DFT results

Within r2SCAN ΔSCF on r2SCAN+rVV10 geometries, a surface Al atom (bonded to 3 O, and to N of the adsorbate; 0.5 Å above the adsorbate-free surface's top heavy atom) beside intact adsorbed SiH2(NHtBu)2 on bare alpha-Al₂O₃ (0001) (coverage = 0.73/nm2) (remark: its lab check passed, but had no case like this; partly dissociated, with a bond stretched by over 18%; its calibration, in a metal, may not carry over; a bond of the surface opens) is found to have a core-level Al 2p3/2 binding energy (from the vacuum level of the adsorbate-free surface, calibrated to one measured line) of 78.40 eV.
Within PBEsol ΔSCF on r2SCAN+rVV10 geometries, an Al atom (bonded to 2 C, and to 2 Ni of the surface) of intact adsorbed AlHMe2 on clean (110)-oriented NiAl surface (coverage = 1.08/nm2) (remark: its lab check passed, but had no case like this; partly dissociated, with a bond stretched by over 18%; its calibration, in a metal, may not carry over) is found to have a core-level Al 2p3/2 binding energy (from the Fermi level, calibrated to one measured line) of 72.28 eV.
A surface Al atom (bonded to 6 Ru and 3 Al, and to O of the adsorbate; 0.1 Å above the adsorbate-free surface's top heavy atom) beside intact adsorbed COS on clean (110)-oriented RuAl surface (coverage = 1.00/nm2) was studied in RPBE ΔSCF on r2SCAN+rVV10 geometries (remark: its lab check passed, but had no case like this; its calibration, in a metal, may not carry over; at best metastable, as a reacted form is lower), where its core-level Al 2p3/2 binding energy (from the Fermi level, calibrated to one measured line) equals 72.47 eV.
Within PBEsol ΔSCF on r2SCAN+rVV10 geometries, a surface Al atom (bonded to 3 N, and to C of the adsorbate; 0.2 Å above the adsorbate-free surface's top heavy atom) beside reacted SiHMe3 (split into C2H7Si (on Al and N) and CH3 (on Al)) on clean (101̄0)-oriented AlN surface (coverage = 1.08/nm2) (remark: its lab check passed, but had no case like this; its calibration, in a metal, may not carry over; other products may be lower) is found to have a core-level Al 2p3/2 binding energy (from the vacuum level of the adsorbate-free surface, calibrated to one measured line) of 77.84 eV.